Calculated properties

## Si hopping along Si³⁺-O-Si⁴⁺ at a Si(110)/SiO2 interface, model C (across 33: Si-O-Si 156°) at -4.0% strain
PET-MAD (a learned potential) results
energy of formation relative to the atom in the silicon crystal: 4.26 eV
hopping barrier: 1.51 eV